At the a learned potential (on structures that it relaxed and DFT didn't) level, ScTi$_{4}$N$_{5}$ in Immm (ion: Ti, by: vacancy, directions: 1) shows a MLIP migration energy for vacancy-mediated Ti diffusion along the most favorable pathway of 3.95 eV.